{"compound": "Ga8Te3S5", "space_group": "P1", "system": "Se substituting for S (site 4 of 5), 1 in 10", "method": "PBEsol+D3", "remark": "doubtful: it includes the strain energy of another functional's geometry", "energy of substitution [eV]": 0.24}
{"compound": "Sn2Ge2BSi7", "space_group": "P1", "system": "near configuration", "method": "PET-OMat-S (machine-learned potential)", "pair binding energy (negative = bound) [eV]": 0.574}